DFT results

Compound & Symmetry & Case & Method & Remark & Result & observed \\
\hline
K$_2$TaBiO$_6$ & Fm-3m, #225 & - & DFT (PBEsol) & doubtful & directionally averaged hole effective mass (harmonic mean) 1.421 m_0 & - \\
ordered RuAl$_{0.75}$In$_{2.25}$ & P1, #1 & - & SevenNet-l3i5 (machine-learned potential) & - & softest optical mode frequency at q = 0 (negative if unstable) 32.20 cm-1 & - \\
InWN$_3$ & R3c, #161 & - & r2SCAN meta-GGA & - & static relative permittivity 35 & - \\
double perovskite Ba$_2$ScNbO$_6$ & - & - & r2SCAN+D3(BJ)-ATM & - & static relative permittivity 45 & Ba2ScNbO6 (phase not stated): static permittivity 35.7 (ceramic, microwave) \\
LaRh$_2$B$_2$O & I4/mmm, #139 & +1.5% shear strain between [110] and [001] & r2SCAN meta-GGA & - & softest optical mode frequency at q = 0 (negative if unstable) 113.3 cm-1 & - \\
Ge$_5$C$_3$ & R3m, #160 & - & DFT-LDA & - & average DOS within approximately ±0.2 eV of the Fermi level 0.154 states/eV per atom & - \\
Mg$_7$S$_2$Se$_3$Te$_2$ & R3m, #160 & -1% biaxial strain in the (0001) plane & HSE06 hybrid DFT & - & computed VBM–CBM gap 2.2 eV & - \\
Mg$_3$PdZn$_2$ & P4/mmm, #123 & - & HSE06 hybrid DFT & - & computed VBM–CBM gap 0.0 eV & - \\
CrCuAl & P4/nmm, #129 & - & r2SCAN meta-GGA & - & unit cell dimension a 2.944 angstrom; lattice parameter c 8.509 angstrom; crystal density 6.420 g cm⁻³; mean nearest-neighbour distance 2.463 angstrom; average distance from Cr to its 14 nearest neighbors 2.671 angstrom & - \\
Nb$_6$MoRh & Cmmm, #65 & - & r2SCAN+SOC & - & formation energy per atom -0.2 eV atom⁻¹ & - \\
theta-aluminum oxide & - & -1.5% uniaxial strain along [010] & BLYP & - & computed VBM–CBM gap 5.1 eV & unstrained Al2O3 (θ, C2/m): band gap 7.4 eV \\
V$_3$Hg & Pm-3n, #223 & - & SevenNet-0 (machine-learned potential) & - & bulk modulus B 165 GPa & - \\